amorphous Al2O3 with fluorine, reconstructed, recoil ejection of AlF from the surface, E_kick = 20.1 eV away from the surface along its normal, on AlF as a whole incl. bridging ligands, single run, 3 Al-O and 1 F-Al anchoring bonds, Al 2.74 Å below the topmost atom, 1.11 nm² cell, 0 K, fragment tracked as kicked atoms with attached ligands, dissociated ones removed
functional: r2SCAN molecular dynamics
remark: a learned potential made the glass
total on-site magnetic moment of the departing fragment's atoms at 5.92 fs: 0.00 Bohr magnetons
total on-site magnetic moment of the departing fragment's atoms at 12.05 fs: 0.00 Bohr magnetons
total on-site magnetic moment of the departing fragment's atoms at 18.43 fs: 0.00 Bohr magnetons
total on-site magnetic moment of the departing fragment's atoms at 24.96 fs: 0.00 Bohr magnetons
total on-site magnetic moment of the departing fragment's atoms at 33.74 fs: 0.00 Bohr magnetons
total on-site magnetic moment of the departing fragment's atoms at 43.86 fs: 0.00 Bohr magnetons